compound, space group, system, functional, remark, result
bismuth interstitial in amorphous Ta4N5, -, "largest-void insertion with ionic relaxation, mean of the per-site values", r²SCAN, this method missed its lab check; a learned potential made the glass; single hops understate the barrier to diffusion, "single-hop diffusion barrier, easiest hop 3.27 eV"
alpha-quartz SiO2, -, "pair made of C replacing O and As replacing Si, total magnetic moment 1 μB for q = 0 and 0 μB for q = -1", DD-r²SCAN, it has rearranged away from the named sites; such values missed their lab check, "Eem for electron capture at q = 0 (vertical, if radiative) 2.18 eV; vertical defect-to-conduction-band transition energy, initial charge -1 4.74 eV; vertical optical emission energy, defect to valence band, charge -1 before capture 5.84 eV; Franck-Condon photoionization energy for hole release from charge 0 8.40 eV"
perovskite KNbO3, -, "(110) film at -2% biaxial strain, space group Amm2, pseudocubic axes a ≤ b", r²SCAN+rVV10, "this method missed its lab check; the cell is polar, so this may be a frozen ferroelectric's response; r2SCAN+rVV10 missed a lab check of how strain shifts anatase's soft mode", soft-mode wavenumber along a 239 cm^-1; soft-mode wavenumber along b 239 cm^-1; soft-mode frequency ωs in the c direction 108 cm^-1; relative weight of the soft mode in the phonon part of the permittivity (E ∥ a) 0.39; ratio of the soft-mode dielectric strength to the ionic permittivity along b 0.39; soft-mode fraction of the ionic dielectric constant along c 0.95
unsupported 6-cation-layer ZrO2 (001) slab cleaved from the monoclinic P21/c phase, -, "p(2×1), clean surfaces, 1 La on Zr sites plus 1 H interstitial per 54 Å², dopants in the central layers", r²SCAN on r²SCAN+rVV10 geometries, not checked against measurements, "E_sol vs. La2O3 (hexagonal, consumed), H2O (consumed) and ZrO2 (monoclinic, released) 0.293 eV per La; unsigned change in vacuum-level step relative to the undoped film 0.17 eV"
"sliding vdW homobilayer of GaS (0° twist, initial stacking AbbA BccB, final stacking AbbA CaaC)", -, "under a normal load of 4 GPa, stacking sequence read from the bottom, uppercase = anion", r²SCAN+rVV10, not checked against measurements, monolayer C12^2D 22.9 N/m
unsupported 6-cation-layer Hf0.5Zr0.5O2 (001) slab cleaved from the monoclinic P21/c phase, -, "Hf and Zr in alternate planes, 2×1 cell, bare, doped with 1 Mg for Hf and 1 O vacancy per 53 Å² cell, dopants in the middle layers", r²SCAN on r²SCAN+rVV10 geometries, not checked against measurements; its sign can depend on which middle layer the dopants took, doping-induced change in the work function difference between faces (initially higher vacuum-level face minus initially lower) 0.29 eV
"p(2×2)-O/Ir(111) (0.25 ML, fcc hollow)", -, "C atom (bonded to 3 H and C) of intact adsorbed (1,3-cyclohexadiene)(methylcyclopentadienyl)iridium, areal coverage of 0.98 per square nanometer", RPBE ΔSCF on r²SCAN+rVV10 geometries, "not checked against measurements; partly dissociated, with a bond stretched by over 18%; a bond of the surface opens", "core-level C 1s binding-energy shift (relative to C bonded to 3 H and C in gaseous Ir(MeCp)(chd), after adding the adsorbate-free surface's work function) -0.70 eV"
amorphous In-Ga-Zn-O (In:Ga:Zn = 3:2:1), -, "Ga atom (bonded to 6 O; to 5 O without the defect; 2.46 Å from the defect) at interstitial H (charge -1; as a hydroxyl; nearest metals Zn at 2.4 Å, Ga at 2.4 Å, Ga at 2.5 Å, Ga at 2.7 Å and In at 2.9 Å)", r²SCAN, "such values missed their lab check; a learned potential made the glass; metals trap two of the electrons, and in HSE06 such forms are almost never as stable as charge +1; includes a lasting rearrangement of the glass", ⁷¹Ga quadrupolar coupling constant C_Q 4.1 MHz; asymmetry ηQ of the quadrupole coupling tensor 0.09
gaseous Co(acac)(CO)⁺, -, "quartet, cation of: (acetylacetonato)(carbonyl)cobalt", PBE0-D3(BJ)//ωB97X-D3(BJ), -, doublet–quartet electronic energy gap (ED − EQ) 0.39 eV
AlP (F-43m) with S on 3.12% of the P sites (7.6×10²⁰ cm⁻³), -, "periodic array of neutral dopants, at the undoped r2SCAN lattice, no spin-orbit coupling", TASK on r²SCAN geometries, the same calculation in HSE06 missed its lab check, "computed Eg(doped) − Eg(undoped), taken between host-like band edges -0.014 eV"
hexagonal GaN, -, "pair made of a vacant Ga site and In replacing Ga, charge -1, spin 1, about Cs symmetry, nucleus: In with 4 N at 2.04 to 2.19 Å, part of the defect, 4.57 Å from the atom with the most spin", DD-PBE0 on HSE06 geometries, -, CQ(¹¹⁵In) -234 MHz; site spin magnetisation (Voronoi-cell integration) 0.001 electrons
AlNb3, Pm-3n, "randomly placed Nb vacancies, c = 6.2/100 per lattice site, or 8% relative to Nb sites only", GGA-PBEsol, -, mass per unit volume 6.98 g cm⁻³; (V − V_perfect)/V_perfect at equal number of lattice sites (uncertainty ≥ 0.5 pp) -2.4 %
AlGa7As8, F-43m, "Au replacing Ga, ordered alloy, Wyckoff position 4a, coordinated by 4 As at an average distance of 2.46 Å", r²SCAN, the spin is unsure; this charge state isn't settled, "local magnetic moment on the Au atom in charge state 0, within its PAW sphere 0.26 μ_B"
amorphous Ga-Zn oxide (Ga:Zn = 1:2), -, "O atom (bonded to 1 Ga and 3 Zn; 3.91 Å from the defect) at an O vacancy (charge 0; the missing O was bonded to 3 Ga and 1 Zn; nearest metals Ga at 1.6 Å, Ga at 1.7 Å, Ga at 2.1 Å, Zn at 2.4 Å and Ga at 3.1 Å)", LAK on r²SCAN geometries, such values missed their lab check; a learned potential made the glass, ¹⁷O QCC (C_Q) 2.32 MHz
polar o-phase (Pca21) HfO2 (100) film with 6 layers of metal ions and vacuum on both sides, -, "polar axis c, 1×2 cell, bare, doped with 1 Al for Hf and 1 F for O per 51 Å² cell, dopants in the middle layers", r²SCAN on r²SCAN+rVV10 geometries, not checked against measurements; the doped film is only metastable; includes a rearrangement of a face, E_sol per Al (corundum + HF → monoclinic HfO2 + H2O) -0.217 eV per Al; unsigned change in vacuum-level step relative to the undoped film 0.16 eV
Al(CH3CH(CH2)CH3)2(EtCp)* → Al(CH3CH(CH2)CH3)2* + (EtCp)* step on Al-terminated Ni2Al3(10-11), -, -, harmonic transition-state theory on RPBE//rev-vdW-DF2, "an adsorbate's ring lies on the surface, and has nearly left its metal", log10 of the rate constant of the forward reaction in s⁻¹ at 200 °C 13.0; log10 of the rate constant of the forward reaction in s⁻¹ at 300 °C 13.0; log10 of the rate constant of the forward reaction in s⁻¹ at 400 °C 13.0
NiSi, Pnma, N at a vacancy of Ni near Ni on Si's site, RPBE + defect scattering theory, not checked against measurements; another form has nearly the same energy, direction-averaged residual resistivity per atomic percent in the dilute limit 34.8 μΩ cm per at.%
zinc-blende AlP, F-43m, "Ru replacing Al, q = +1", GGA-PBEsol, -, Ru–P distance to the 4 nearest P neighbors 2.27 Å; harmonic ruthenium–phosphorus stretch constant for the 4 closest phosphorus atoms 10.0 eV/Å²
"Pca2₁ Hf0.5Zr0.5O2 with 6.25% Mg on cation sites, compensated by vacancies on 3.12% of O sites", -, "Hf15Zr15Mg2O62 SQS (one configuration), (111) film strained biaxially by +2%, collective polarization reversal, o-t-o path", HSE06 on r²SCAN+rVV10 geometries, the tetragonal structure is distorted, computed Eg (at the transition state) 5.54 eV
4H-SiC, P63mc, "Al on Si's site next to a vacancy of C, in its lowest form at each charge", r²SCAN, not checked against measurements, "lowest principal value of the defect elastic dipole, q = +1, Fermi energy at the valence-band maximum (expansion positive) -1.0 eV; intermediate principal value of the elastic dipole tensor (positive = expansive) for charge state +1, Fermi level at the VBM 5.2 eV; maximum principal elastic dipole, charge +1, EF − E_VBM = 0 (positive for expansion) 5.2 eV"
the aqueous oxidation of the Si-Si bond of SiF3-Si(SiH3)2GeH3 (a cluster model of SiGe) by peracetic acid, -, "3 further explicit waters, etchant at 1 mol/L, multistep oxidation", LC-ωPBE-D3(BJ)/SMD//B3LYP-D4, this method missed its lab check, "Gibbs free energy of the reactant complex relative to the separated reactants at 25 °C 28.3 kJ/mol; G(TS1) − G(separated reactants) for Si–O bond formation with H transfer at 25 °C 31.3 kJ/mol; Gibbs free energy of the intermediate (adduct) relative to the separated reactants at 25 °C 25.5 kJ/mol; G_rel of TS2 (Si–O formation + Si–Si scission + O–O scission + H transfer, 25 °C, zero at isolated reactants) 59.0 kJ/mol; relative Gibbs energy of the post-reaction complex (25 °C, separated reactants as zero) -484.3 kJ/mol"
Hf(HCl)(NH2)CpCl adsorbed on Hf/N-terminated HfN(100), -, -, rev-vdW-DF2, "this method missed its lab check; some starts fell apart, so it may be short-lived", "formation energy relative to Hf(s), CH4(g), HCl(g), NH3(g) and H2(g) 0.39 eV"
amorphous Ga-Zn oxide (Ga:Zn = 2:1), -, "O atom (bonded to 3 Ga; 3.63 Å from the defect) at interstitial H (charge +1; as a hydroxyl; nearest metals Ga at 2.4 Å, Ga at 2.6 Å, Zn at 2.6 Å, Ga at 2.6 Å and Zn at 3.2 Å)", r²SCAN, "not checked against measurements; a learned potential made the glass; without the cell's charged background, about 0.2 eV higher per unit of positive charge; with the core hole its sign may differ", "initial-state O 1s binding energy relative to the average for oxygen in the defect-free film 0.17 eV; O 1s BE shift (initial state only, same atom, defective minus pristine) 0.19 eV"
H-terminated Si(100)-(2×1) (initially one H per dimer atom) with 3.4 H atoms per nm² replaced by I, -, "recoil ejection of I from the surface, primary knock-on atom I in the topmost position, 1 I–Si bond to the slab, directed along the normal toward vacuum, 1.18 nm² cell, 0 K", r²SCAN molecular dynamics, this method missed its lab check on differences between elements' cohesive energies, Eth for recoil ejection 4.19 eV; ratio of threshold recoil energy to frozen-atom removal energy 1.37